First-principles data

Q: What does DFT (PBE) give for ordered Ga0.5In0.5Sb (space group #156) ((0001) plane strained biaxially by +1%)?
A: The DOS near EF (about ±0.2 eV) is 0.027 states/eV per atom.